r²SCAN+rVV10 gives CsHgMnCl5 in Imma a net magnetic moment μ of 0.00 Bohr magnetons per atom.
r²SCAN+rVV10 gives CsScTiO₄ in #11 a net magnetic moment μ of 0.00 Bohr magnetons per atom.
r²SCAN+rVV10 predicts that NaClO₄·H₂O in #15 has a net magnetic moment μ of 0.00 Bohr magnetons per atom.
DFT (r2SCAN) predicts that Ca₂Au₄CdSn in #38 has a net magnetic moment μ of 0.00 Bohr magnetons per atom.
r²SCAN+U predicts that NaPb₂FeO₆ in #6 has a net magnetic moment μ of 0.00 Bohr magnetons per atom.
r²SCAN+U gives Li₂CoMnO₄ in #10 a net magnetic moment μ of 0.00 Bohr magnetons per atom.
DFT (r2SCAN) predicts that Sc3MgRu2 in P4/mmm has a net magnetic moment μ of 0.00 Bohr magnetons per atom.
r²SCAN+U predicts that Fe₃(AsO₄)₂(OH)₂ in #2 has a net magnetic moment μ of 0.00 Bohr magnetons per atom.
DFT (r2SCAN) gives ScRh₆As₄ in #187 a net magnetic moment μ of 0.00 Bohr magnetons per atom.
r²SCAN+U gives K₃Cr₄F₁₂ in #38 a net magnetic moment μ of 0.79 Bohr magnetons per atom.
DFT (PBE) gives Re2H in P-3m1 a net magnetic moment μ of 0.00 Bohr magnetons per atom.
r²SCAN+rVV10 gives Te₂O₂F₄ in #14 a net magnetic moment μ of 0.00 Bohr magnetons per atom.
DFT (r2SCAN) predicts that Mn₆PdAu₂ in #69 has a net magnetic moment μ of 0.00 Bohr magnetons per atom.
DFT (r2SCAN) gives Hf₂PtAl₃ in #194 (remark: the magnetic order is undecided) a net magnetic moment μ of 0.10 Bohr magnetons per atom.
DFT (PBE) predicts that Rb₂BaVI₆ in #14 has a net magnetic moment μ of 0.00 Bohr magnetons per atom.
DFT (r2SCAN) predicts that Ca₂BeN₂ in #139 has a net magnetic moment μ of 0.00 Bohr magnetons per atom.
r²SCAN+U gives MnFe₂O₂F₄ in #60 a net magnetic moment μ of 0.00 Bohr magnetons per atom.
r²SCAN+rVV10 predicts that KPb₂Cl₅ in #65 has a net magnetic moment μ of 0.00 Bohr magnetons per atom.
DFT (r2SCAN) predicts that Th₂Co₂AlC in #71 has a net magnetic moment μ of 0.00 Bohr magnetons per atom.
DFT (PBE) predicts that La₉Ni in #63 has a net magnetic moment μ of 0.00 Bohr magnetons per atom.
hybrid DFT (HSE06) gives ThClF₃ in #187 a net magnetic moment μ of 0.00 Bohr magnetons per atom.
DFT (r2SCAN) gives Ti2Nb3Ga3 in P63/mcm a net magnetic moment μ of 0.00 Bohr magnetons per atom.
DFT (r2SCAN) gives LuCuZnAs₂ in #156 a net magnetic moment μ of 0.00 Bohr magnetons per atom.
DFT (r2SCAN) predicts that MnAgAs in #189 has a net magnetic moment μ of 0.00 Bohr magnetons per atom.